Calculated properties

Within DFT-PBE, orthorhombic O3 Pb1 Zr1 (Amm2) is found to have an energy of formation of -2.48 eV per atom.